Simulation summary

When Gd2Ni8SiGe in Immm is calculated with GGA-PBEsol, the near-Fermi-level density of states (DOS, window half-width ≈ 0.4 eV) is 0.643 states/eV per atom, the spin polarization ratio near the Fermi energy is 1.89 % and the max. atomic spin moment m_s is 6.953 μ_B. We ran GGA-PBEsol on monoclinic CuGeO3 in P2_1/c, monoclinic (+3% biaxial strain in the (001) plane, other dimensions held) and found that its near-Fermi-level density of states (DOS, window half-width ≈ 0.4 eV) is 0.469 states/eV per atom, its elastic strain energy is 15.45 meV per atom and its average in-plane stress (tensile positive) is 8.071 GPa. When orthorhombic MnFe11Pt2Pd2 in Amm2, orthorhombic is calculated with GGA-PBEsol, the near-Fermi-level density of states (DOS, window half-width ≈ 0.4 eV) is 1.141 states/eV per atom, the spin polarization ratio near the Fermi energy is -33.91 % and the max. atomic spin moment m_s is 3.208 μ_B. We ran GGA-PBEsol on tetragonal Fe2ZnAl in I4/mmm, tetragonal (spins alternating (110) planes) and found that its near-Fermi-level density of states (DOS, window half-width ≈ 0.4 eV) is 0.853 states/eV per atom, its spin polarization ratio near the Fermi energy is 10.85 %, its max. atomic spin moment m_s is 2.035 μ_B and its E − E_FM (reference started ferromagnetic) is 94.54 meV per Fe atom. When orthorhombic TiAlN2 in Pmmn, orthorhombic is calculated with r²SCAN, the near-Fermi-level density of states (DOS, window half-width ≈ 0.4 eV) is 0.320 states/eV per atom and the energy per atom referenced to the P3m1 atomic arrangement is -126.0 meV per atom. We ran HSE06+D3(BJ) on triclinic C10Br22 in P-1, triclinic (-1.6% biaxial strain in the (100) plane) and found that its near-Fermi-level density of states (DOS, window half-width ≈ 0.4 eV) is 0.157 states/eV per atom, its elastic strain energy is 0.975 meV per atom and its average in-plane stress (tensile positive) is -0.379 GPa. We ran GGA-PBEsol on tetragonal Mn2Pd12BiSb in I4/mmm, tetragonal (spins alternating (101) planes) and found that its near-Fermi-level density of states (DOS, window half-width ≈ 0.4 eV) is 0.719 states/eV per atom, its max. atomic spin moment m_s is 3.914 μ_B and its total energy relative to the ferromagnetically initialized calculation is 37.36 meV per Mn atom. When trigonal CsRbCu2SbP in P-3m1, trigonal is calculated with r²SCAN, the near-Fermi-level density of states (DOS, window half-width ≈ 0.4 eV) is 0.668 states/eV per atom. When monoclinic FeCoPd4Ni5 in Cm, monoclinic (+3% biaxial strain in the (001) plane, other dimensions held) is calculated with GGA-PBEsol, the near-Fermi-level density of states (DOS, window half-width ≈ 0.4 eV) is 1.192 states/eV per atom, the spin polarization ratio near the Fermi energy is -61.19 %, the max. atomic spin moment m_s is 3.014 μ_B, the elastic strain energy is 30.08 meV per atom and the average in-plane stress (tensile positive) is 12.16 GPa. We ran rev-vdW-DF2 on Ta8SeS3 in I4mm and found that its near-Fermi-level density of states (DOS, window half-width ≈ 0.4 eV) is 0.552 states/eV per atom. We ran r²SCAN on PtMn in P4/mmm (+2.25% uniaxial strain along [100], other dimensions held) (remark: doubtful: the run may have ended in a false, metastable or unconverged electronic or spin state) and found that its near-Fermi-level density of states (DOS, window half-width ≈ 0.4 eV) is 0.356 states/eV per atom and its max. atomic spin moment m_s is 3.941 μ_B. Experimentally, unstrained PtMn (tetragonal, P4/mmm) has an ordered moment of 4.3 μB (for Mn, 290 K). We ran r²SCAN on MnAl in P4/mmm (spins up-up-down) and found that its near-Fermi-level density of states (DOS, window half-width ≈ 0.4 eV) is 0.521 states/eV per atom, its spin polarization ratio near the Fermi energy is 1.45 % and its max. atomic spin moment m_s is 3.356 μ_B. When MnAl (τ, P4/mmm) is measured, the ordered moment is 1.94 μB (for Mn). We ran r²SCAN on orthorhombic La2CuO4 (+1% biaxial strain in the (001) plane) and found that its near-Fermi-level density of states (DOS, window half-width ≈ 0.4 eV) is 0.140 states/eV per atom, its elastic strain energy is 1.711 meV per atom and its average in-plane stress (tensile positive) is 2.132 GPa. When trigonal Ga5AlN3As3 in P3m1, trigonal (on the lattice of In5AlN3As3) is calculated with GGA-PBEsol, the near-Fermi-level density of states (DOS, window half-width ≈ 0.4 eV) is 0.194 states/eV per atom. When Li4CrFe3O8 in P2/m (-0.8% biaxial strain in the (001) plane) is calculated with DFT-LDA, the near-Fermi-level density of states (DOS, window half-width ≈ 0.4 eV) is 0.777 states/eV per atom, the spin polarization ratio near the Fermi energy is 7.06 % and the max. atomic spin moment m_s is 3.556 μ_B. We ran HSE on monoclinic Zr3PdNi3As4 in Pm, monoclinic and found that its near-Fermi-level density of states (DOS, window half-width ≈ 0.4 eV) is 0.181 states/eV per atom. When monoclinic Ni2BC in Cc, monoclinic is calculated with HSE, the near-Fermi-level density of states (DOS, window half-width ≈ 0.4 eV) is 0.276 states/eV per atom. When GeNiSi in Pnma is calculated with GGA-PBEsol, the near-Fermi-level density of states (DOS, window half-width ≈ 0.4 eV) is 0.312 states/eV per atom. We ran GGA-PBEsol on Y2V2O7 in Fd-3m (at 1.5 GPa) (remark: doubtful) and found that its near-Fermi-level density of states (DOS, window half-width ≈ 0.4 eV) is 0.477 states/eV per atom. When triclinic C12H12Br4CuN2 in P-1, triclinic (at 2 GPa) is calculated with N12, the near-Fermi-level density of states (DOS, window half-width ≈ 0.4 eV) is 0.082 states/eV per atom. When triclinic MgY2Zn2Cd2 in P-1, triclinic is calculated with WC, the near-Fermi-level density of states (DOS, window half-width ≈ 0.4 eV) is 0.603 states/eV per atom. When triclinic WMoRuCo5 in P1, triclinic is calculated with HSE, the near-Fermi-level density of states (DOS, window half-width ≈ 0.4 eV) is 0.484 states/eV per atom. We ran r²SCAN on tetragonal Pt6AgAuZn4 in I4/mmm, tetragonal and found that its near-Fermi-level density of states (DOS, window half-width ≈ 0.4 eV) is 0.289 states/eV per atom. When rhombohedral Sc2AsSb in R-3m, rhombohedral (P2/m order with 50% unlike pairs) is calculated with GGA-PBEsol, the near-Fermi-level density of states (DOS, window half-width ≈ 0.4 eV) is 0.226 states/eV per atom and the energy per atom referenced to the R-3m atomic arrangement is 0.000 meV per atom. We ran GGA-PBEsol on monoclinic ScNb2O6 in P2_1, monoclinic (+1% uniaxial strain along [100]) and found that its near-Fermi-level density of states (DOS, window half-width ≈ 0.4 eV) is 0.396 states/eV per atom, its elastic strain energy is 0.492 meV per atom and its uniaxial stress σ (positive in tension) is 1.498 GPa. When monoclinic Ge5Si7C4 in Pm, monoclinic (+1% uniaxial strain along [001]) is calculated with GGA-PBEsol, the near-Fermi-level density of states (DOS, window half-width ≈ 0.4 eV) is 0.122 states/eV per atom, the elastic strain energy is 0.708 meV per atom and the uniaxial stress σ (positive in tension) is 1.541 GPa. We ran r²SCAN on Ba2LuWO6 in P4/mmm (P4/mmm order with 33% unlike pairs) and found that its near-Fermi-level density of states (DOS, window half-width ≈ 0.4 eV) is 0.257 states/eV per atom and its energy per atom referenced to the Fm-3m atomic arrangement is 103.2 meV per atom. When trigonal Ba3MnSb2O6 in P-3m1, trigonal (at 9 GPa) is calculated with PBEsol+SOC, the near-Fermi-level density of states (DOS, window half-width ≈ 0.4 eV) is 0.180 states/eV per atom, the max. atomic spin moment m_s is 4.021 μ_B and the magnitude of the largest atomic orbital magnetic moment is 0.003 μ_B. We ran BEEF-vdW on orthorhombic Fe5CoGa2 in Pbam, orthorhombic and found that its near-Fermi-level density of states (DOS, window half-width ≈ 0.4 eV) is 0.688 states/eV per atom, its spin polarization ratio near the Fermi energy is -62.44 % and its max. atomic spin moment m_s is 2.427 μ_B. When tetragonal CoPt4Ge3 in I4/mmm, tetragonal (on the lattice of CoPt4Cu3) is calculated with HSE, the near-Fermi-level density of states (DOS, window half-width ≈ 0.4 eV) is 0.462 states/eV per atom and the max. atomic spin moment m_s is 2.179 μ_B. We ran TPSS on tetragonal SrCaNi8Sn4 in I422, tetragonal (+1.6% biaxial strain in the (110) plane) and found that its near-Fermi-level density of states (DOS, window half-width ≈ 0.4 eV) is 0.735 states/eV per atom. When trigonal Hf2Ti2SSe7 in P3m1, trigonal is calculated with DFT-LDA, the near-Fermi-level density of states (DOS, window half-width ≈ 0.4 eV) is 0.299 states/eV per atom.